Calculated properties

Q: What does RPBE//rev-vdW-DF2 give for the reaction Al(CH3)* → Al* + CH3* on Al/Co-terminated CoAl(110) precovered with 7.7 Al(CH3) per nm² (0.91 nm² cell) (remark: may include the slab's own magnetism; no saddle, and the path may rise further; the top lies below the separated reactants or products)?
A: The top of the proposed energy profile, referenced to the adsorbed reactant is 1.99 eV and the E_max(proposed path) − E(separately adsorbed products) is -0.08 eV.

Q: What does r²SCAN on r²SCAN+rVV10 geometries give for a Cl atom (bonded to C of the surface) of reacted AlCl3 (split into AlCl2 (on O) and CH3Cl (with CH3 from the slab, with no bond to the surface)) on α-cristobalite SiO2(101) with 4.9 OCH3 per nm² (coverage 0.61 per nm²) (remark: other products may be lower)?
A: The Bader effective charge of chlorine in the ground state is -0.30 e, the final-state Bader charge of Cl, including the core-hole charge is 0.27 e and the number of electrons gained by the adsorbate on core-hole formation from Bader analysis, which overestimates the charge transfer is 0.42.

Task: estimate the PBE0-D3(BJ)/SMD//B3LYP-D4 result for Cd–S oxidation by H2O2(aq) in CdS modeled as the Cd(OH)(H2O)2-SH cluster (3 further explicit waters, etchant at 1 mol/L, multistep oxidation) (remark: this method missed its lab check; includes the metal's uptake of water; the metal may hold too few waters).
Answer: Gibbs free energy of association of the separated reactants into the reactant complex at 25 °C -12.7 kJ mol⁻¹, Gibbs energy of the first transition state relative to the separated reactants (Cd-O forms and Cd-O breaks, 25 °C) 18.0 kJ/mol, G_rel of the intermediate after coordination of a new non-water ligand to the metal and before bond cleavage (25 °C, reference: separated reactants) -4.6 kJ mol⁻¹, ΔG‡ of TS2 measured from the separated reactants at 25 °C (S–O formation with Cd–S and O–O scission and H transfer) 105.1 kJ mol⁻¹ and ΔG of the product complex vs. separated reactants (25 °C) -141.3 kJ mol⁻¹

Q: What does HSE give for Ti on the Hf site in ferroelectric orthorhombic HfO2 (charge +1, spin 1/2, about C1 symmetry) (remark: a lower, rearranged state exists; the electron may be partly the host's own)?
A: The net spin magnetization summed over all Hf sites is -0.02 electrons, the net spin magnetization summed over all O sites is 1.06 electrons and the net spin magnetization summed over all Ti sites is -0.04 electrons.

Task: estimate the harmonic transition-state theory on optB88-vdW//rev-vdW-DF2 result for the dissociation of adsorbed MoBr4 into adsorbed MoBr3 and Br on NH-precovered Mo(110) (10.7 NH per nm²) (1.12 nm² cell) (remark: the same calculation in rev-vdW-DF2 missed its lab check on clean surfaces' barriers; may be too fast, as any rise to the separated fragments isn't counted).
Answer: log10 of the reactive sticking probability at 300 °C, assuming no blocking by the layer 0.0

Q: What does LDA give for magnesium- and hafnium-codoped wurtzite Al0.67Sc0.33N, with 4.17% and 4.17% of cation sites occupied, respectively (stress-free, one quasi-random Al28Sc16Hf2Mg2N48 cell, uniform polarization reversal through the layered hexagonal structure) (remark: not checked against measurements)?
A: The energy of the polarization-reversed state with respect to the starting state, for a fixed dopant arrangement is 6.1 meV per formula unit and the c-axis spontaneous polarization, half the polarization change on switching is 98.4 μC cm⁻².

Q: What does r²SCAN+rVV10//rev-vdW-DF2 give for solid Cr(C6H7N)(CO)3 (C6H7N has SMILES Nc1ccccc1) (molecular crystal, space group P-1, 2 formula units per primitive cell) (remark: the same calculation in rev-vdW-DF2 missed its lab check on differences between like compounds; melting and decomposition are ignored)?
A: The log10 of the vapor pressure in Pa at 25 °C is -6.2, the log10 of the vapor pressure in Pa at 125 °C is -0.6, the log10 of the vapor pressure in Pa at 175 °C is 1.2, the log10 of the vapor pressure in Pa at 225 °C is 2.7 and the T_subl at p_sat = 1 Torr is 478 K.

Task: estimate the HSE result for a complex of one nitrogen vacancy and 2 hydrogen atoms near the interface of Al2O3 on Al0.25Ga0.75N(0001) (1.5 Å into the Al0.25Ga0.75N from interface 1, the Ga face, (0001), of Al0.25Ga0.75N against Al2O3) (remark: one site in one model; this method missed its lab check).
Answer: isotropic hyperfine coupling constant A_iso of the 69Ga nucleus with the most spin density, charge state 0 2435.7 MHz

Task: estimate the HSE06 on r²SCAN geometries result for an O atom (bonded to 1 Ga and 2 Zn; 3.65 Å from the defect) at interstitial H (charge -1; as H on metal; nearest metals Zn at 1.7 Å, Ga at 1.8 Å, Ga at 2.7 Å, Zn at 2.8 Å and Zn at 3.0 Å) in amorphous Ga-Zn oxide (Ga:Zn = 1:2) (remark: such values missed their lab check; a learned potential made the glass; usually not the lowest form at this charge; includes a lasting rearrangement of the glass).
Answer: ¹⁷O quadrupolar coupling constant C_Q 5.25 MHz

Q: What does ωB97M-V/C-PCM//B3LYP-D4 give for the aqueous cleavage of the Si-N bond of Si(OH)F2-NHSiH3 (a cluster model of silicon nitride) by H2PO4⁻ (3 further explicit waters, etchant at 1 mol/L, associative path) (remark: this method missed its lab check; ωB97M-V's Si-N barriers are far below those from measured etch rates)?
A: The Gibbs energy of activation at 25 °C taken as the largest increase from the reactants or any preceding minimum is 26.7 kJ mol⁻¹ and the log10 k (Eyring, per bond, k in s⁻¹, 25 °C, 1 M etchant) is 8.1.

Task: estimate the r²SCAN+rVV10 result for a short-circuited Ru(0001)/ZrO2(111)/Ru(0001) capacitor with a polar Pca2_1 film (6 cation planes thick, hcp Ru strained to fit the film, abrupt single-domain model, polarization counted from cubic fluorite, with 1/2 F added for each outermost cation at its top interface, polarized toward the top interface) (remark: the same calculation in HSE06 missed its lab check; rough, as the potential in the film isn't linear; the film became distorted at an interface).
Answer: n-type Schottky barrier with polarisation pointing away from the interface 1.75 eV, EC − EF at the interface that the polarisation points towards 1.96 eV, p-type Schottky barrier with polarisation pointing away from the interface 2.72 eV and depth of the valence-band maximum below the electrode Fermi level (P toward the interface) 2.51 eV

Q: What does r²SCAN+rVV10 on rev-vdW-DF2 geometries give for an ordered monolayer of the carboxylic acid C13H10O2 (R-COOH → RCOO* + ½ H2, R = biphenyl-4-yl) on unmodified rhodium (111) (4.02 molecules per nm², 2 per cell) (remark: not checked against measurements)?
A: The per-molecule reaction energy ΔEr (from the uncoated surface and gaseous reactant, ΔEr < 0 favorable) is -1.73 eV and the substrate workfunction (WF) before SAM deposition is 5.24 eV.

Task: estimate the LAK on r²SCAN geometries result for an O atom (bonded to 4 Zn; 3.78 Å from the defect) at an O vacancy holding two H (charge +2; as one H on metal and a hydroxyl; the missing O was bonded to 2 In and 2 Zn; nearest metals In at 2.1 Å, In at 2.2 Å, Zn at 2.6 Å, Zn at 3.1 Å and Zn at 3.2 Å) in amorphous 2:1:3 indium-gallium-zinc oxide (remark: such values missed their lab check; a learned potential made the glass; the sign means little, as η is near 1).
Answer: ¹⁷O quadrupolar coupling constant C_Q 1.34 MHz

Task: estimate the r²SCAN+rVV10 result for the reaction Hf-O + H2 → Hf-H + H-O of one molecule with one Hf-O bond in a-La2Hf2O7 (at one 1.98 Å bond picked for a low transition state, with the attacked Hf bonded to 6 O, and the leaving O to 1 Hf and 2 La at angles of 106° and 128° to the bond, in the product) (remark: a learned potential made the glass; other bonds change too; the attacked bond doesn't fully break).
Answer: Bader atomic charge Q of the attacked hafnium centre 2.56 e, Bader charge on the leaving O atom -1.34 e, atoms-in-molecules (AIM) net charge of the molecule's attacking hydrogen -0.62 e and transferred-H Bader charge 0.61 e

Q: What does HSE06 on r²SCAN geometries give for an H atom (neighbours Ga at 1.56 Å (which has 3 O), Zn at 2.17 Å (4 O); nearest O at 2.45 and 2.63 Å) at an O vacancy holding one H (charge +1; as H on metal; the missing O was bonded to 2 Ga and 1 Zn; nearest metals Ga at 1.7 Å, Zn at 2.0 Å, Ga at 2.5 Å, Ga at 2.8 Å and Ga at 3.2 Å) in non-crystalline Ga-Zn oxide of metal composition Ga:Zn = 5:1 (remark: such values missed their lab check, which had only other elements; a learned potential made the glass)?
A: The NQCC C_Q for ²H is 0.079 MHz and the electric-field-gradient (EFG) asymmetry η is 0.19.

Q: What does ωB97M-V/SMD//B3LYP-D4 give for the aqueous reaction HOCl + H16Si10 (SMILES [SiH2]1[SiH]2[SiH2][SiH]3[SiH2][SiH]1[SiH2][SiH]([SiH2]2)[SiH2]3) → HCl + H16OSi10 (SMILES O[SiH]1[SiH]2[SiH2][SiH]3[SiH2][SiH]([SiH2]2)[SiH2][SiH]1[SiH2]3) (undissociated molecules at 1 mol/L in pure water, no explicit solvent) (remark: checked against only a few measurements)?
A: The ΔG at 25 °C is -316.7 kJ mol⁻¹ and the electronic energy of reaction is -324.5 kJ mol⁻¹.

Task: estimate the r²SCAN result for substitutional Cd on the Ga site at the Ga-core 90° Shockley partial in GaSb (F-43m, no. 216) (Burgers vector 1/6⟨112⟩, line along ⟨110⟩, glide plane (111), core structure: glide set, with the double-period reconstruction, one defect per 17.3 Å of line) (remark: this method missed its lab check in Si; includes the potential of a charged line, which depends on the cell).
Answer: Eb to the dislocation (q = -1, Eb > 0 attractive) 0.17 eV

Task: estimate the TASK on r²SCAN geometries result for ZnSe:I (F-43m, N_I = 6.9×10²⁰ cm⁻³, 3.12% of Se sites) (periodic array of neutral dopants, at the undoped r2SCAN lattice, no spin-orbit coupling) (remark: not checked against measurements).
Answer: number of free electrons donated by each dopant atom 1

Task: estimate the ωB97M-V//ωB97X-D3(BJ) result for the gas-phase dissociation W(CO)5(PMe3)⁺ → W(CO)5⁺ + PMe3 (remark: not checked against measurements; far from the other functionals).
Answer: ΔE of dissociation at 0 K 3.00 eV

Task: estimate the r²SCAN result for a Ga atom (with a share of the trapped electrons; neighbours O at 1.83, 1.88 and 1.94 Å; nearest metal Zn at 2.40 Å; 1.74 Å from the defect) at an O vacancy (charge 0; the missing O was bonded to 1 Ga and 2 Zn; nearest metals Zn at 1.5 Å, Ga at 1.7 Å, Zn at 1.9 Å, Ga at 3.2 Å and In at 3.6 Å) in amorphous 1:4:1 indium-gallium-zinc oxide (remark: not checked against measurements; a learned potential made the glass; includes a lasting rearrangement of the glass; with the core hole its sign may differ).
Answer: Ga 1s BE shift (initial state only) vs. mean Ga BE of the defect-free film 0.00 eV and Ga 1s binding energy shift without final-state effects, relative to the same atom in the absence of the defect 0.46 eV

Task: estimate the r²SCAN+rVV10 result for the reaction Ge-Ge + HCl → Ge-Cl + H-Ge of one molecule with one Ge-Ge bond in a-GeSe (at one 2.5 Å bond picked as typical, with the attacked Ge bonded to 3 Se and 1 Ge, and the leaving Ge to 4 Ge at angles of 82°, 107° and 112° to the bond) (remark: barely checked against measurements; a learned potential made the glass; other bonds change too; probably about 0.2 eV too low, to judge by coupled cluster on molecules).
Answer: ETS (vs. free gas + empty glass) 1.63 eV and energy barrier relative to the most stable pre-reaction complex at the bond 1.09 eV

Task: estimate the CCSD(T)//ωB97X-D3(BJ) result for the gas-phase dissociation Htriaz → (CH3)2CHNHNNC(CH3)2 + H (parent molecule: 1,3-diisopropyltriazene) (remark: not checked against measurements).
Answer: dissociation energy at 0 K 3.34 eV

Task: estimate the r²SCAN molecular dynamics result for a lattice F atom given an initial recoil energy in AlF3 (α-AlF3 structure, bonded to 2 Al, 176-atom cell at 0 K, kicked along [0.86 0.14 -1 0.32], 29° from pointing at a bonded neighbour, on a line that passes 0.9 Å from the Al atom 1.6 Å ahead).
Answer: maximum kinetic energy of any atom other than the PKA at a recoil energy of 29.7 eV 6.3 eV

Task: estimate the HSE06 band edges on the r²SCAN+rVV10 line-up result for a shorted capacitor of polar (Pca21) Hf0.5Zr0.5O2 (001) between W(110) electrodes (8 cation planes thick, ordered alloy, bcc W strained to fit the film, abrupt single-domain model, polarization counted from cubic fluorite, with Ta in place of the metal of the electrode's first plane at its top interface, polarized away from the top interface) (remark: this method missed its lab check).
Answer: n-type Schottky barrier with polarisation pointing away from the interface 1.79 eV, EC − EF at the interface that the polarisation points towards 2.46 eV, p-type Schottky barrier with polarisation pointing away from the interface 3.99 eV and depth of the valence-band maximum below the electrode Fermi level (P toward the interface) 3.33 eV